Formula  Space group  Case  measured  Theory  Result
orthorhombic LaGaO3  Pnma  [100]–[010] shear strain: +2.4%  unstrained LaGaO3 (orthorhombic perovskite, Pnma): band gap 4.4 eV  HSE06 hybrid DFT  calculated smallest direct gap 5.553 eV
Ga2BP3  P3m1  -1.5% biaxial strain in the (0001) plane  -  DFT (PBEsol)  volume 16.7 Å³/atom
D022 WNi3  -  -  -  rev-vdW-DF2  density of states within about 0.2 eV of the Fermi level 0.705 states/eV per atom; mean Fermi velocity 3.067 10⁵ m/s
Hf2N  I41/amd  -  -  DFT (PBEsol)  formation energy -1.32 eV/atom